Simulation summary

## BiScO3 (space group R3c), -1.5% biaxial strain in the (0001) plane, other dimensions held
LDA+SOC results
conduction-band effective mass: 0.82 m0

## Mg2HgS2Se (space group P3m1)
TPSS results
conduction-band effective mass: 0.13 m0

## Hf2ZrSiO8 (space group I-4m2), on the lattice of Hf2TiSiO8
DFT-PBEsol results
conduction-band effective mass: 0.63 m0

## TlAsI4 (space group Cmmm)
DFT-PBE results
conduction-band effective mass: 0.24 m0

## beta-ZrNI, -1.5% biaxial strain in the (0001) plane, other dimensions held
r²SCAN+rVV10 results
conduction-band effective mass: 0.82 m0

## Mg3Hg2ZnS6 (space group P3m1)
DFT-PBE results
conduction-band effective mass: 0.16 m0

## Sc3Ga2N5 (space group R-3m), on the lattice of Sc3In2N5
SCAN results
conduction-band effective mass: 0.52 m0

## Ge3Si7 (space group R3m), +1.6% biaxial strain in the (010) plane
GFN1-xTB (tight binding) results
remark: doubtful
conduction-band effective mass: 0.36 m0

## lisitsynite (KBSi2O6)
DFT (r2SCAN) results
conduction-band effective mass: 0.52 m0

## ordered Cd0.2Zn0.8S (space group P3m1), +1% biaxial strain in the (0001) plane
DFT (r2SCAN) results
conduction-band effective mass: 0.22 m0

## Ga4Te3S (space group P3m1)
PBE+D3 results
conduction-band effective mass: 0.22 m0

## ordered W0.5Mo0.5SeTe (space group P-6m2)
optB88-vdW results
conduction-band effective mass: 0.47 m0

## ordered Mg2Ge0.5Si0.5O4 (space group F-43m)
DFT-PBEsol results
conduction-band effective mass: 0.36 m0

## CdZn5O6 (space group P3m1)
DFT-PBE results
remark: doubtful: the gap is so narrow that the bands may be inverted
conduction-band effective mass: 0.08 m0

## ordered Mg0.5Zn0.5O (space group R3m), -2.25% biaxial strain in the (10-10) plane
DFT-PBE results
conduction-band effective mass: 0.25 m0

## InBN2 (space group P3m1)
AM05 results
conduction-band effective mass: 0.17 m0

## YNbO4 (space group P-4m2)
DFT (r2SCAN) results
remark: doubtful
conduction-band effective mass: 0.69 m0

## ScInGa2O6 (space group P3m1)
DFT-PBEsol results
conduction-band effective mass: 0.24 m0

## h-BN, +2% uniaxial strain along [1-100]
r²SCAN+rVV10 results
conduction-band effective mass: 0.54 m0

## AlSc2Ga3N6 (space group P3m1), +2% uniaxial strain along [0001]
DFT-PBE results
conduction-band effective mass: 0.42 m0

## rutile SnO2
DFT-PBEsol results
conduction-band effective mass: 0.18 m0
experiment: electron mass 0.3 m_e (density-of-states)

## Be3HgO4 (space group I-42m)
DFT-PBE results
conduction-band effective mass: 0.30 m0

## YScInN3 (space group I4mm)
revPBE results
remark: doubtful
conduction-band effective mass: 0.32 m0

## LaYAl2O6 (space group I-42m)
WC results
conduction-band effective mass: 0.65 m0